Computed values

S at the Σ5 (001) twist grain boundary in fcc Cu, 1.56 solute atoms per nm² by PBEsol (remark: the same calculation in r2SCAN missed its lab check) => lowest segregation energy E_seg,min with respect to the most stable solute site in bulk Cu (negative if bound) -0.64 eV